Calculated properties

formula; symmetry; case; theory; remark; result
reaction MoO(Cp)* → MoO* + (Cp)* on Mo(321); -; -; optB88-vdW//rev-vdW-DF2; this method puts whole depositions too far uphill; ΔE of reaction with adsorbates at infinite separation -0.46 eV
Ta(HBr)(NH)(ads) → Ta(NH)(ads) + HBr(ads) on ε-TaN(101̄1) (N termination); -; -; rev-vdW-DF2; this method puts whole depositions too far uphill; ΔE of reaction with adsorbates at infinite separation -0.22 eV
wurtzite GaN; P63mc; interstitial F next to interstitial F, in its lowest form at each charge; r2SCAN meta-GGA; not checked against measurements; "min eig(Pij), elastic dipole tensor, q = -2, EF − E_VBM = 0 (positive for expansion) 14.7 eV; elastic dipole tensor, middle principal component, q = -2, EF at VBM, positive if the defect expands the lattice 16.4 eV; largest eigenvalue of the defect force-dipole tensor at charge -2, with the Fermi level at the valence band edge (positive when the defect expands the lattice) 32.4 eV"
one In atom filling a monovacancy 4.6 Å beneath the Pt(111) surface; -; -; r²SCAN+rVV10 on rescaled rev-vdW-DF2 geometries; the same calculation in rev-vdW-DF2 missed its lab check on pure metals; formation energy of substitutional In at the Pt site relative to InH₃(g) − 3/2 H₂(g) and Pt(s) -3.72 eV
the reaction Al(Me-amd)I2* → Al(Me-amd)I* + I* on Al/Sc-terminated Al3Sc(111); -; Me-amd: N,N'-dimethylacetamidinate; RPBE//rev-vdW-DF2; an adsorbate has partly split; transition-state energy relative to the adsorbed reactant 0.07 eV
Lu-doped wurtzite AlN with Lu on 33.3% of cation sites; -; zero stress, one Al₃₂Lu₁₆N₄₈ special quasirandom structure (SQS), single-domain; HSE06 hybrid DFT; the same calculation in r2SCAN+rVV10 missed its lab check; "piezoelectric coefficient d33 17.5 pm/V; piezoelectric coefficient d31 -7.0 pm/V; piezoelectric coefficient d15 -3.5 pm/V; thin-film piezoelectric coefficient d33,f along c, substrate-clamped 9.63 pm/V"
interstitial hydrogen at the coincidence interface joining the (110) face of tetragonal MoSi₂ to the nitrogen-terminated (0001) face of TaN in the WC structure; -; 1 solute per 0.71 nm², 4:9 surface unit cell match, twist angle 0.1°, TaN strain 2.8% and 2.5%; r2SCAN meta-GGA; "not checked against measurements; an idealized interface, with no sites tried inside the TaN; the host has moments that may be an artifact; the fracture surfaces are metastable"; surface segregation energy of an interstitial solute from bulk MoSi₂ onto the MoSi₂ fracture surface (< 0 when bound) -1.85 eV
a-GaZnO (Ga:Zn = 1:1); -; O atom (of those within 4 Å) whose 1s level changes most at an O vacancy (charge 0); r²SCAN ΔSCF; "not checked against measurements; a learned potential made the glass"; "avg. ΔBE(O 1s) (8 sites, vs. mean O BE of the defect-free film) -0.12 eV; ΔBE(O 1s) relative to the O mean in the defect-free film (min of 8 sites) -1.11 eV; O 1s core-level binding energy shift relative to the O average in the defect-free film (maximum over 8 sites) 0.71 eV; 1σ spread of the O 1s core-level binding-energy shift over 8 sites 0.62 eV"